First-principles data

Q: What does DFT-PBEsol give for Ba2Au (space group Cmce)?
A: The calculated energy band gap is 0.00 eV.

Task: estimate the TASK result for SnSi3 (space group P3m1, trigonal) (-2% uniaxial strain along [0001]).
Answer: calculated energy band gap 0.47 eV

Task: estimate the DFT-HSE06 result for La3Y3InGa2Ge3 (space group C2) (+3% biaxial strain in the (001) plane, other dimensions held).
Answer: calculated energy band gap 0.00 eV

Experimentally, unstrained ZrPd2Al (Heusler, Fm-3m) has a band gap of 0 eV (a metal, no gap).
Q: What does PBEsol+SOC give for Heusler ZrPd2Al (space group Fm-3m) (+1% biaxial strain in the (001) plane)?
A: The calculated energy band gap is 0.00 eV.

Q: What does DFT-HSE06 give for CsCl-type CoGa (+1% biaxial strain in the (111) plane)?
A: The calculated energy band gap is 0.00 eV.

Task: estimate the DFT-r2SCAN result for Ba5Ca (space group P4/mmm, tetragonal).
Answer: calculated energy band gap 0.00 eV

Task: estimate the rev-vdW-DF2 result for LaAgSb (space group P-6m2, hexagonal).
Answer: calculated energy band gap 0.00 eV

Task: estimate the DFT-HSE06 result for In2Al2PSb3 (space group R3m, rhombohedral) (-2% biaxial strain in the (0001) plane).
Answer: calculated energy band gap 0.00 eV

Q: What does rVV10 give for Cd2Hg2ZnS5 (space group I-4m2) (-0.5% biaxial strain in the (001) plane)?
A: The calculated energy band gap is 0.29 eV.

Task: estimate the DFT-r2SCAN result for AgHg2GaTe4 (space group I-42m, tetragonal) (on the lattice of AgCd2GaTe4) (remark: doubtful: the gap is so narrow that the bands may be crossed or inverted).
Answer: calculated energy band gap 0.14 eV

Q: What does HISS give for BaGa2Se2Te2 (space group Cccm, orthorhombic)?
A: The calculated energy band gap is 2.17 eV.

Task: estimate the CAM-B3LYP result for RbPtO6Cl (space group P312, trigonal).
Answer: calculated energy band gap 6.65 eV

Q: What does MS1 give for MoPtZn (space group P4mm)?
A: The calculated energy band gap is 0.00 eV.

Q: What does DD-r2SCANH give for AlB2N3 (space group P63mc, hexagonal) (at 12 GPa)?
A: The calculated energy band gap is 5.94 eV.

Task: estimate the HSE03 result for Cu3S2 (space group R32, rhombohedral) (on the lattice of Pd3S2).
Answer: calculated energy band gap 0.00 eV

Q: What does r2SCANh give for Cs2PdTe2 (space group Immm, orthorhombic)?
A: The calculated energy band gap is 1.39 eV.